First-principles data

Within r2SCAN, MgRh3In2 (space group P4/mmm) is found to have a number of electrons in occupied 4d states per Rh atom of 8.6, a band center ε_4d − E_F of occupied Rh states of -2.17 eV, a number of electrons in occupied 5s states per In atom of 1.0, a band center ε_5s − E_F of occupied In states of -6.64 eV, a number of electrons in occupied 5p states per In atom of 2.1 and a band center ε_5p − E_F of occupied In states of -3.85 eV. Within r2SCAN, Mg2IrAg (space group P4/mmm) is found to have a wavelength of the reflectance dip of 430 nm and a reflectivity at the bottom of the spectral dip of 49 %. Y3CoNi8 (space group #166) was studied in r2SCAN, where its elastic shear modulus equals 52.2 GPa, its modulus of elasticity equals 139 GPa, its Poisson ratio equals 0.33, its mass density equals 7.77 g cm⁻³, its bulk modulus of elasticity equals 137 GPa and its universal anisotropy equals 0.20. Ti6Zn2CN (space group #225) was studied in r2SCAN, where its Ti-site V_zz equals -10.7 ×10²¹ V/m², its asymmetry parameter η of the Ti EFG tensor equals 0.00, its absolute value of eQV_zz/h at the titanium nucleus equals 63.7 MHz, its highest ν_NQR(Ti) equals 13.6 MHz, its Zn-site V_zz equals 0.00 ×10²¹ V/m² and its C-site V_zz equals 0.00 ×10²¹ V/m². Within r²SCAN+rVV10, Rb3InNp3S8 (space group R-3m) is found to have an average QTAIM charge of Rb of 0.82 e, an average QTAIM charge of In of 1.43 e, an average QTAIM charge of Np of 1.96 e and an average QTAIM charge of S of -1.22 e. YInGe2 (space group P4/mmm) was studied in r2SCAN, where its Y-site V_zz equals -1.98 ×10²¹ V/m², its asymmetry parameter η of the Y EFG tensor equals 0.00, its In-site V_zz equals 7.83 ×10²¹ V/m², its asymmetry parameter η of the In EFG tensor equals 0.00, its absolute value of eQV_zz/h at the indium nucleus equals 146 MHz and its highest ν_NQR(In) equals 24.4 MHz. Within r2SCAN, CaAgIn3 (space group #107) is found to have a reflectance at 450 nm of 67 %, a reflectance at 550 nm of 63 %, a reflectance at 633 nm of 63 % and a reflectance at 650 nm of 64 %. Within r²SCAN+U+rVV10, MnH2Cl4 (space group #12) is found to have a ΔE to next VB (same spin) of 0.68 eV.